First-principles data

Crystal; Case; Theory; Remark; Site-averaged aa component of the Bi Born effective charge tensor [e]; Mean Born charge of bismuth in the b direction [e]; Mean bismuth Born dynamical charge along c [e]; Site-averaged aa component of the Ti Born effective charge tensor [e]; Mean Born charge of titanium in the b direction [e]; Mean titanium Born dynamical charge along c [e]
rutile TiO2 supercell (12 formula units) containing 1 oxygen vacancy and 2 Bi substituting for Ti; stress-free Pm cell, most stable ordering found, in the frame of the ideal rutile cell with a ≤ b; PBEsol on r2SCAN+rVV10 geometries; "not checked against measurements; the rutile cell is partly reconstructed; the rutile cell can't hold a distortion that may lower it; its symmetry isn't settled"; 4.36; 4.36; 5.61; 5.68; 5.68; 6.11